Simulation summary

Crystal  System  Functional  Remark  Shortest Zr-Cl bond distance [Å]  Longest Zr–Cl bond length [Å]  Distance from Zr to the nearest surface N atom [Å]  Longest Zr–N bond length to the surface [Å]  Vertical position with respect to the top non-H surface atom prior to adsorption [Å]
TiN(111), with a full layer of NH in the places of the next N  Zr atom (in Cl3Zr; bonded to 3 Cl, and to 3 N of the surface) of the adsorbed product of the step N-H* + ZrCl4 → N-ZrCl3* + HCl, coverage 1.08 per nm²  r²SCAN+rVV10  an idealized termination; the product may have lower forms  2.43  2.50  2.11  2.33  1.6